Computed values

crystal, system, functional, remark, ΔE_ads before reaction (negative if bound) [eV]
"Si(100)-(2×1), with one Cl on each dimer atom", "etch step (*Si)2(*SiCl)SnCl + Cl(g) → (*Si)2SnCl2 + *SiCl• (Cl• breaking the Sn-Si dimer bond, from the Sn side; Sn in place of the reacting Si atom), 1.18 nm² cell", HSE06-D3(BJ)//r2SCAN+rVV10 with a ωB97M-V cluster correction, not checked against measurements; without the halogen atom's spin-orbit coupling, -0.17